Simulation summary

## Ag2NiVSe4 in P-42m
r2SCAN+rVV10 results
K0: 29 GPa

## NaY2TaO6 in R3, rhombohedral
DFT (r2SCAN) results
average volume per atom: 13.6 Å^3/atom

## Pd4Sn in Fdd2, orthorhombic
DFT (r2SCAN) results
unscreened Drude ħω_p: 4.67 eV
lowest unscreened intraband plasma energy over electric-field directions: 4.58 eV
negative of the ratio of the real to the imaginary part of the permittivity at 633 nm: 0.35
absorptance averaged over the solar spectrum in the opaque limit: 37 %
daylight transmittance of a 10 nm film: 27 %
width of the energy range where the principal components of Re ε differ in sign: 0.00 eV

## KLiCeBr5 in C2/c, monoclinic
hybrid DFT (HSE06) results
computed energy gap: 4.81 eV